First-principles data

* W(110) surface covered by half a monolayer of oxygen on triply coordinated sites in a (2×1) pattern, tricarbonyl(trimethylenemethane)ruthenium adsorbed on a full inhibitor layer of (dimethylamino)trimethylsilane (bound by SiMe3(NMe2) → SiC3H9* + C2H6N*; 1.2 per nm²), supercell area 1.70 nm², p<sub>gas</sub> = 10 Pa: transition-state theory on rev-vdW-DF2//r2SCAN+rVV10 (remark: not checked against measurements; the inhibitors move aside, over an unknown barrier; with estimated vibrations) log10 θ<sub>eq</sub> of the intact molecule at 250 °C, neglecting reactions -11.3
* bare copper(111), (1,3-cyclohexadiene)(methylcyclopentadienyl)iridium adsorbed on a full inhibitor layer of aniline (bound by aniline → C6H6N* + ½ H2; 5.4 per nm²), less one molecule per cell,, simulation cell cross-section 1.48 nm²: rev-vdW-DF2//r2SCAN+rVV10 (remark: not checked against measurements) molecular adsorption energy (negative if bound) -0.56 eV
* bare TiN(100), reaction NiCp2 → Ni(C5H5)* + C5H5* (NiCp2 = bis(cyclopentadienyl)nickel), 1.16 nm² cell, gas at 10 Pa: transition-state theory on r2SCAN+rVV10 (remark: this method missed its lab check on sticking probabilities; from a constrained structure, not a true saddle; with estimated vibrations) log10 of the reverse rate constant in s⁻¹ at 250 °C -3.0, log10 of the reactive sticking coefficient at 250 °C 0.0
* amorphous HfO2 with 6.7 OH per nm², reaction Ge2H6 → GeH2(GeH3)* + H*, 1.19 nm² cell, gas at 10 Pa: transition-state theory on optB88-vdW//r2SCAN+rVV10 (remark: r2SCAN+rVV10 missed its lab check on sticking probabilities; one patch of a glass that a learned potential made; other bonds change too; the product can fall back, so it assumes a further step that takes 1 s; the product is barely a minimum; with estimated vibrations) common logarithm of the net per-site reaction rate in s⁻¹ at 150 °C, competition from other reactions ignored -22.4, common logarithm of the net per-site reaction rate in s⁻¹ at 250 °C, competition from other reactions ignored -20.6, common logarithm of the net per-site reaction rate in s⁻¹ at 350 °C, competition from other reactions ignored -19.4, common logarithm of the net per-site reaction rate in s⁻¹ at 450 °C, competition from other reactions ignored -18.5
* a-SiO<sub>2</sub> with a surface OH coverage of 4.1 per nm², reaction O-[C10H23Si]* + Ru(EtCp)2 → O-Ru(EtCp)* + [C10H23Si]EtCp (Ru(EtCp)2 = bis(ethylcyclopentadienyl)ruthenium) at a full inhibitor layer of (dimethylamino)dimethyl(octyl)silane (bound by SiMe2(nOct)(NMe2) + H* → SiC10H23* + C2H7N; 2.8 per nm²), less one molecule per cell,, supercell area 1.45 nm², p<sub>gas</sub> = 10 Pa: transition-state theory on r2SCAN+rVV10 (remark: not checked against measurements; from a constrained structure, not a true saddle; one patch of a glass that a learned potential made; the final products' energy is unknown; the reference layer relaxed to a lower form; the slab has a lower form; with estimated vibrations) common logarithm of the net per-site reaction rate in s⁻¹ at 150 °C, competition from other reactions ignored -60.5, common logarithm of the net per-site reaction rate in s⁻¹ at 250 °C, competition from other reactions ignored -49.6, common logarithm of the net per-site reaction rate in s⁻¹ at 350 °C, competition from other reactions ignored -42.2
* bare ruthenium(0001), reaction SiC4H10* + SiC4H9* + H* → Si2C4H11* + C4H9* at a full inhibitor layer of butylsilane (bound by SiH3(nBu) → SiC4H10* + H2; 6.3 per nm²), simulation cell cross-section 1.57 nm²: transition-state theory on rev-vdW-DF2//r2SCAN+rVV10 (remark: r2SCAN+rVV10 missed its lab check on layers' densities and losses; with estimated vibrations) Arrhenius activation energy of the forward reaction at 250 °C 2.29 eV, base-10 logarithm of the forward rate constant in s⁻¹ at 250 °C -8.7, log10 of the forward rate per site in s⁻¹ at 250 °C, ignoring the reverse reaction -8.7